{"compound": "4H-carborundum", "system": "As replacing Si complexed with H in an interstitial position (As_Si–H_i), 4H polytype, charge +1, spin 1/2, on the quasi-cubic site of Si, about Cs symmetry, nucleus: Si with 4 C at 1.87 to 1.89 Å, 3.04 Å from the atom with the most spin, mean of 2 alike", "method": "DD-PBE0 on HSE06 geometries", "remark": "this charge is never the stable one", "net spin within the atom's Voronoi cell [electrons]": 0.019}
{"compound": "amorphous form of InGaZnO4", "system": "In atom (bonded to 5 O; 2.76 Å from the defect) at interstitial H (charge +1; as a hydroxyl; nearest metals Ga at 2.5 Å, In at 2.6 Å, In at 2.8 Å, Zn at 2.8 Å and Ga at 2.8 Å)", "method": "LAK on r2SCAN geometries", "remark": "such values missed their lab check, which had only other elements; a learned potential made the glass", "¹¹⁵In C_Q [MHz]": -390}
{"compound": "Mo3B2", "space_group": "P4/mbm", "system": "(001) top surface, current along [100], single crystal with fully diffuse surfaces", "method": "r2SCAN + a Boltzmann size-effect model", "remark": "not checked against measurements; its bulk resistivity comes from a calculation that missed its lab check", "295 K resistivity of a square nanowire, 5 nm × 5 nm cross-section [micro-ohm cm]": 35.3, "295 K resistivity of a square nanowire, 10 nm × 10 nm cross-section [micro-ohm cm]": 26.8, "295 K resistivity of a square nanowire, 20 nm × 20 nm cross-section [micro-ohm cm]": 22.7}
{"compound": "amorphous In-Ga-Zn oxide (In:Ga:Zn = 1:3:6)", "system": "O atom (bonded to 3 Ga; 2.82 Å from the defect) at interstitial H (charge -1; as H on metal; nearest metals Ga at 1.6 Å, Ga at 2.3 Å, Zn at 2.6 Å, Zn at 3.1 Å and Zn at 3.3 Å)", "method": "r2SCAN", "remark": "not checked against measurements; a learned potential made the glass; usually not the lowest form at this charge; without the cell's charged background, about 0.2 eV higher per unit of positive charge; with the core hole its sign may differ", "initial-state oxygen 1s core-electron binding energy minus its mean value in the film without defects [eV]": -0.18, "change in the atom's initial-state O 1s binding energy on introducing the defect [eV]": 0.04}
{"compound": "amorphous Al2O3 with 7.2 OH/nm²", "system": "HfCl4 adsorbed on a full inhibitor layer of butylphosphonic acid (bound by BuPO3H2 + OH* → PC4H10O3* + H2O; 5.4 per nm²), less one molecule per cell,, 1.11 nm² cell", "method": "r2SCAN+rVV10", "remark": "not checked against measurements; it binds more strongly between the inhibitors; one patch of a glass that a learned potential made; the reference layer relaxed to a lower form; the slab has a lower form", "molecular adsorption energy (negative if bound) [eV]": -0.86}
{"compound": "*AlH(CH3)Cl → *Al(CH3)Cl + *H on theta-CuAl2(001) (Al-terminated)", "method": "r2SCAN+rVV10//rev-vdW-DF2", "remark": "the same calculation in rev-vdW-DF2 missed its lab check", "activation energy from the adsorbed reactant [eV]": 0.70, "energy of the activated complex relative to the reactant in the gas phase [eV]": -1.25}
{"compound": "reaction Co(tmeda)* → Co(CH3N(CH2)CH2CH2N(CH3)CH3)* + H* on Al/Co-terminated CoAl(110)", "system": "tmeda: tetramethylethylenediamine", "method": "rev-vdW-DF2", "remark": "the program warned about an electronic state", "r(C···H) of the scissile bond in the transition structure [Å]": 1.49, "imaginary frequency of the transition state (magnitude, rigid slab) [1/cm]": 996, "net Bader charge on the adsorbate in the activated complex [e]": -0.22, "zero-point energy correction to the forward activation energy [eV]": -0.18}
{"compound": "BuPO3H2 adsorbed on α-cristobalite SiO2(101) with 4.9 single silanols per nm²", "system": "coverage 0.61 per nm², intact", "method": "r2SCAN+rVV10", "remark": "this method missed its lab check", "energy of adsorption, negative when adsorption is favorable [eV]": -1.40}